First-principles data

wurtzite aluminium nitride, C dopant on a N site adjacent to a B dopant on an Al site, charge +2, spin 1/2, about Cs symmetry, nucleus: Al with 3 N at 1.85 to 1.89 Å and 1 C at 2.33 Å, 2.33 Å from the atom with the most spin, mean of 2 alike
functional: DFT-HSE06
remark: the isotropic part lacks core polarization
smallest-magnitude principal value of the ²⁷Al hyperfine tensor: 9.00 MHz
aluminum-27 A-tensor principal value ranked second by magnitude: 9.61 MHz
aluminum-27 A-tensor principal value with the largest magnitude: 31.4 MHz

sapphire (aluminium oxide), Si dopant on an Al site adjacent to a Ca dopant on an Al site, charge +1, spin 1/2, about C1 symmetry, nucleus: Al with 6 O at 1.80 to 2.18 Å, 2.18 Å from the atom with the most spin
functional: DFT-HSE06
remark: the isotropic part lacks core polarization
smallest-magnitude principal value of the ²⁷Al hyperfine tensor: -22.5 MHz
aluminum-27 A-tensor principal value ranked second by magnitude: -23.6 MHz
aluminum-27 A-tensor principal value with the largest magnitude: -24.2 MHz